According to r²SCAN, polar orthorhombic (Pca21) Hf<sub>0.5</sub>Zr<sub>0.5</sub>O<sub>2</sub> with Sc on 12.5% of the cation sites and compensating vacancies on 3.12% of the O sites (polar-phase (111) in-plane lattice, ε<sub>∥</sub> = +2%, this phase in its lowest-energy epitaxial orientation, single quasirandom Hf<sub>14</sub>Zr<sub>14</sub>Sc<sub>4</sub>O<sub>62</sub> supercell) (remark: not checked against measurements; the polar phase is strongly distorted; the best-oriented polar phase is strongly distorted) has an energy relative to the polar Pca21 film of 0.0 meV per formula unit. At the PBEsol level, monoclinic (P21/c) HfO2 with Ti on 12.5% of the cation sites (clamped to the polar phase's (001) plane at +2% biaxial strain, in its own lowest orientation, one quasi-random Hf28Ti4O64 cell) (remark: not checked against measurements) shows an energy relative to the polar Pca21 film of -90.8 meV per formula unit. At the r2SCAN+rVV10 level, tetragonal (P42/nmc) ZrO2 with Mg on 6.25% of the cation sites and compensating vacancies on 3.12% of the O sites (clamped to the polar phase's (111) plane at 0% biaxial strain, in its own lowest orientation, one quasi-random Zr30Mg2O62 cell) (remark: this method missed its lab check) shows an energy relative to the polar Pca21 film of -12.4 meV per formula unit. At the r2SCAN+rVV10 level, Hf<sub>0.5</sub>Zr<sub>0.5</sub>O<sub>2</sub> in space group Pca2₁ (No. 29) (polar-phase (101) in-plane lattice, ε<sub>∥</sub> = +1%, this phase in its lowest-energy epitaxial orientation, single quasirandom Hf<sub>16</sub>Zr<sub>16</sub>O<sub>64</sub> supercell) (remark: not checked against measurements) shows an energy relative to the polar Pca21 film of -0.1 meV per formula unit. According to r2SCAN+rVV10, antipolar orthorhombic Pbca ZrO<sub>2</sub> (epitaxially strained to the (011) plane of the polar phase at -1% biaxial strain, in its own lowest-energy orientation) (remark: not checked against measurements) has an energy relative to the polar Pca21 film of -16.5 meV per formula unit. According to r2SCAN+rVV10, beryllium-doped Hf<sub>0.5</sub>Zr<sub>0.5</sub>O<sub>2</sub>, antipolar orthorhombic phase (Pbca), 3.12% of cation sites doped, 1.56% of oxygen sites vacant as compensation (polar-phase (001) in-plane lattice, ε<sub>∥</sub> = 0%, this phase in its lowest-energy epitaxial orientation, single quasirandom Zr<sub>16</sub>Hf<sub>15</sub>BeO<sub>63</sub> supercell) (remark: not checked against measurements) has an energy relative to the polar Pca21 film of -5.5 meV per formula unit. At the LDA level, polar orthorhombic (Pca21) ZrO<sub>2</sub> with Ga on 6.25% of the cation sites and compensating vacancies on 1.56% of the O sites (polar-phase (001) in-plane lattice, ε<sub>∥</sub> = -2%, this phase in its lowest-energy epitaxial orientation, single quasirandom Zr<sub>30</sub>Ga<sub>2</sub>O<sub>63</sub> supercell) (remark: not checked against measurements) shows an energy relative to the polar Pca21 film of -22.2 meV per formula unit. According to r2SCAN+rVV10, Sn-doped antipolar orthorhombic Pbca ZrO<sub>2</sub> with 6.25% of the cation sites occupied by Sn (polar-phase (001) in-plane lattice, ε<sub>∥</sub> = 0%, this phase in its lowest-energy epitaxial orientation, single quasirandom Zr<sub>30</sub>Sn<sub>2</sub>O<sub>64</sub> supercell) (remark: not checked against measurements) has an energy relative to the polar Pca21 film of -11.3 meV per formula unit. According to HSE06 on r2SCAN+rVV10 geometries, polar orthorhombic (Pca21) Hf<sub>0.5</sub>Zr<sub>0.5</sub>O<sub>2</sub> with Y on 12.5% of the cation sites and compensating vacancies on 3.12% of the O sites (polar-phase (111) in-plane lattice, ε<sub>∥</sub> = -2%, this phase in its lowest-energy epitaxial orientation, single quasirandom Hf<sub>14</sub>Zr<sub>14</sub>Y<sub>4</sub>O<sub>62</sub> supercell) (remark: not checked against measurements) has an energy relative to the polar Pca21 film of -0.4 meV per formula unit. At the PBEsol level, magnesium-doped HfO<sub>2</sub>, antipolar orthorhombic phase (Pbca), 6.25% of cation sites doped, 3.12% of oxygen sites vacant as compensation (polar-phase (111) in-plane lattice, ε<sub>∥</sub> = +2%, this phase in its lowest-energy epitaxial orientation, single quasirandom Hf<sub>30</sub>Mg<sub>2</sub>O<sub>62</sub> supercell) (remark: not checked against measurements) shows an energy relative to the polar Pca21 film of 2.2 meV per formula unit. According to LDA, Sn-doped t-Hf<sub>0.5</sub>Zr<sub>0.5</sub>O<sub>2</sub> (P42/nmc, 6.25% Sn on cation sites) (polar-phase (111) in-plane lattice, ε<sub>∥</sub> = +2%, this phase in its lowest-energy epitaxial orientation, single quasirandom Hf<sub>15</sub>Zr<sub>15</sub>Sn<sub>2</sub>O<sub>64</sub> supercell) (remark: the same calculation in r2SCAN+rVV10 missed its lab check; the tetragonal cell is distorted, and is tetragonal only on average) has an energy relative to the polar Pca21 film of 21.0 meV per formula unit. According to PBEsol, monoclinic (P21/c) HfO2 with Sr on 6.25% of the cation sites and compensating vacancies on 3.12% of the O sites (clamped to the polar phase's (111) plane at 0% biaxial strain, in its own lowest orientation, one quasi-random Hf30Sr2O62 cell) (remark: not checked against measurements; the monoclinic phase is strongly distorted) has an energy relative to the polar Pca21 film of 29.6 meV per formula unit. At the PBEsol level, the P21/c monoclinic phase of HfO<sub>2</sub> with Gd dopants at 6.25% of cation sites and charge-neutralizing O vacancies at 1.56% of sites (polar-phase (001) in-plane lattice, ε<sub>∥</sub> = +3%, this phase in its lowest-energy epitaxial orientation, single quasirandom Hf<sub>30</sub>Gd<sub>2</sub>O<sub>63</sub> supercell) (remark: not checked against measurements) shows an energy relative to the polar Pca21 film of -110.9 meV per formula unit. At the r2SCAN+rVV10 level, monoclinic (P21/c) HfO2 with La on 6.25% of the cation sites and compensating vacancies on 1.56% of the O sites (clamped to the polar phase's (111) plane at +2% biaxial strain, in its own lowest orientation, one quasi-random Hf30La2O63 cell) (remark: not checked against measurements) shows an energy relative to the polar Pca21 film of -3.6 meV per formula unit. According to r2SCAN+rVV10, antipolar orthorhombic Pbca ZrO<sub>2</sub> with an uncompensated oxygen-vacancy concentration of 3.12% of O sites (epitaxially matched to polar-phase (001) at 0% in-plane biaxial strain, oriented to minimize its own energy, Zr<sub>32</sub>O<sub>62</sub> cell) (remark: not checked against measurements) has an energy relative to the polar Pca21 film of -16.0 meV per formula unit. At the r²SCAN level, monoclinic (P21/c) Hf0.5Zr0.5O2 with Ca on 6.25% of the cation sites and compensating vacancies on 3.12% of the O sites (clamped to the polar phase's (001) plane at -2% biaxial strain, in its own lowest orientation, one quasi-random Hf15Zr15Ca2O62 cell) (remark: not checked against measurements) shows an energy relative to the polar Pca21 film of -25.9 meV per formula unit. At the r2SCAN+rVV10 level, polar orthorhombic (Pca21) Hf<sub>0.5</sub>Zr<sub>0.5</sub>O<sub>2</sub> with Mg on 6.25% of the cation sites and compensating vacancies on 3.12% of the O sites (polar-phase (001) in-plane lattice, ε<sub>∥</sub> = 0%, this phase in its lowest-energy epitaxial orientation, single quasirandom Hf<sub>15</sub>Zr<sub>15</sub>Mg<sub>2</sub>O<sub>62</sub> supercell) (remark: not checked against measurements) shows an energy relative to the polar Pca21 film of 0.0 meV per formula unit. At the r²SCAN level, polar orthorhombic (Pca21) HfO<sub>2</sub> with In on 6.25% of the cation sites and compensating vacancies on 1.56% of the O sites (polar-phase (111) in-plane lattice, ε<sub>∥</sub> = -2%, this phase in its lowest-energy epitaxial orientation, single quasirandom Hf<sub>30</sub>In<sub>2</sub>O<sub>63</sub> supercell) (remark: not checked against measurements) shows an energy relative to the polar Pca21 film of 0.0 meV per formula unit. At the r2SCAN+rVV10 level, the tetragonal (P42/nmc) phase of ZrO<sub>2</sub> doped with Er on 6.25% of cation sites, with 1.56% of the O sites vacant for charge compensation (polar-phase (111) in-plane lattice, ε<sub>∥</sub> = 0%, this phase in its lowest-energy epitaxial orientation, single quasirandom Zr<sub>30</sub>Er<sub>2</sub>O<sub>63</sub> supercell) (remark: this method missed its lab check) shows an energy relative to the polar Pca21 film of 0.0 meV per formula unit. At the r²SCAN level, polar orthorhombic (Pca21) Hf<sub>0.5</sub>Zr<sub>0.5</sub>O<sub>2</sub> with Ba on 6.25% of the cation sites and compensating vacancies on 3.12% of the O sites (polar-phase (001) in-plane lattice, ε<sub>∥</sub> = -2%, this phase in its lowest-energy epitaxial orientation, single quasirandom Hf<sub>15</sub>Zr<sub>15</sub>Ba<sub>2</sub>O<sub>62</sub> supercell) (remark: not checked against measurements) shows an energy relative to the polar Pca21 film of -21.4 meV per formula unit. At the r2SCAN+rVV10 level, polar orthorhombic (Pca21) HfO<sub>2</sub> with Y on 6.25% of the cation sites and compensating vacancies on 1.56% of the O sites (polar-phase (111) in-plane lattice, ε<sub>∥</sub> = -3%, this phase in its lowest-energy epitaxial orientation, single quasirandom Hf<sub>30</sub>Y<sub>2</sub>O<sub>63</sub> supercell) (remark: not checked against measurements) shows an energy relative to the polar Pca21 film of -2.2 meV per formula unit. According to r2SCAN+rVV10, the tetragonal (P42/nmc) phase of ZrO<sub>2</sub> doped with Y on 12.5% of cation sites, with 3.12% of the O sites vacant for charge compensation (polar-phase (111) in-plane lattice, ε<sub>∥</sub> = 0%, this phase in its lowest-energy epitaxial orientation, single quasirandom Zr<sub>28</sub>Y<sub>4</sub>O<sub>62</sub> supercell) (remark: this method missed its lab check; a more distorted form of the stress-free polar phase is lower) has an energy relative to the polar Pca21 film of -47.5 meV per formula unit. At the r2SCAN+rVV10 level, polar orthorhombic (Pca21) Hf0.5Zr0.5O2 with Sr on 3.12% of the cation sites and compensating vacancies on 1.56% of the O sites (clamped to the polar phase's (001) plane at +2% biaxial strain, in its own lowest orientation, one quasi-random Zr16Hf15SrO63 cell) (remark: not checked against measurements) shows an energy relative to the polar Pca21 film of -15.3 meV per formula unit. At the HSE06 on r2SCAN+rVV10 geometries level, the tetragonal (P42/nmc) phase of Hf<sub>0.5</sub>Zr<sub>0.5</sub>O<sub>2</sub> doped with Sr on 6.25% of cation sites, with 3.12% of the O sites vacant for charge compensation (polar-phase (001) in-plane lattice, ε<sub>∥</sub> = 0%, this phase in its lowest-energy epitaxial orientation, single quasirandom Hf<sub>15</sub>Zr<sub>15</sub>Sr<sub>2</sub>O<sub>62</sub> supercell) (remark: the same calculation in r2SCAN+rVV10 missed its lab check; the tetragonal cell is distorted, and is tetragonal only on average) shows an energy relative to the polar Pca21 film of -7.8 meV per formula unit. According to LDA, the tetragonal (P42/nmc) phase of ZrO<sub>2</sub> doped with Be on 3.12% of cation sites, with 1.56% of the O sites vacant for charge compensation (polar-phase (111) in-plane lattice, ε<sub>∥</sub> = -2%, this phase in its lowest-energy epitaxial orientation, single quasirandom Zr<sub>31</sub>BeO<sub>63</sub> supercell) (remark: the same calculation in r2SCAN+rVV10 missed its lab check) has an energy relative to the polar Pca21 film of -47.9 meV per formula unit. According to r2SCAN+rVV10, barium-doped HfO<sub>2</sub>, antipolar orthorhombic phase (Pbca), 6.25% of cation sites doped, 3.12% of oxygen sites vacant as compensation (polar-phase (001) in-plane lattice, ε<sub>∥</sub> = 0%, this phase in its lowest-energy epitaxial orientation, single quasirandom Hf<sub>30</sub>Ba<sub>2</sub>O<sub>62</sub> supercell) (remark: not checked against measurements) has an energy relative to the polar Pca21 film of -26.3 meV per formula unit. At the PBEsol level, (La, Nb)-codoped t-ZrO<sub>2</sub> (P42/nmc) with dopants on 6.25% and 6.25% of cation sites, respectively (polar-phase (001) in-plane lattice, ε<sub>∥</sub> = 0%, this phase in its lowest-energy epitaxial orientation, single quasirandom Zr<sub>28</sub>La<sub>2</sub>Nb<sub>2</sub>O<sub>64</sub> supercell) (remark: the same calculation in r2SCAN+rVV10 missed its lab check) shows an energy relative to the polar Pca21 film of 8.0 meV per formula unit. According to r2SCAN+rVV10, the P21/c monoclinic phase of Hf<sub>0.5</sub>Zr<sub>0.5</sub>O<sub>2</sub> with Ba dopants at 3.12% of cation sites and charge-neutralizing O vacancies at 1.56% of sites (polar-phase (111) in-plane lattice, ε<sub>∥</sub> = 0%, this phase in its lowest-energy epitaxial orientation, single quasirandom Zr<sub>16</sub>Hf<sub>15</sub>BaO<sub>63</sub> supercell) (remark: not checked against measurements; the monoclinic phase is strongly distorted) has an energy relative to the polar Pca21 film of 69.7 meV per formula unit. At the r2SCAN+rVV10 level, the tetragonal (P42/nmc) phase of ZrO<sub>2</sub> doped with Ba on 6.25% of cation sites, with 3.12% of the O sites vacant for charge compensation (polar-phase (111) in-plane lattice, ε<sub>∥</sub> = +2%, this phase in its lowest-energy epitaxial orientation, single quasirandom Zr<sub>30</sub>Ba<sub>2</sub>O<sub>62</sub> supercell) (remark: this method missed its lab check; the polar phase is strongly distorted; the tetragonal cell is distorted, and is tetragonal only on average) shows an energy relative to the polar Pca21 film of -12.6 meV per formula unit. At the PBEsol level, the tetragonal (P42/nmc) phase of ZrO<sub>2</sub> doped with Nd on 6.25% of cation sites, with 1.56% of the O sites vacant for charge compensation (polar-phase (111) in-plane lattice, ε<sub>∥</sub> = 0%, this phase in its lowest-energy epitaxial orientation, single quasirandom Zr<sub>30</sub>Nd<sub>2</sub>O<sub>63</sub> supercell) (remark: the same calculation in r2SCAN+rVV10 missed its lab check; the tetragonal cell is distorted, and is tetragonal only on average) shows an energy relative to the polar Pca21 film of -1.5 meV per formula unit. According to LDA, monoclinic Hf<sub>0.5</sub>Zr<sub>0.5</sub>O<sub>2</sub>, space group P21/c, with Al on 6.25% and Ta on 6.25% of cation sites (polar-phase (001) in-plane lattice, ε<sub>∥</sub> = -2%, this phase in its lowest-energy epitaxial orientation, single quasirandom Hf<sub>14</sub>Zr<sub>14</sub>Al<sub>2</sub>Ta<sub>2</sub>O<sub>64</sub> supercell) (remark: not checked against measurements) has an energy relative to the polar Pca21 film of -39.0 meV per formula unit.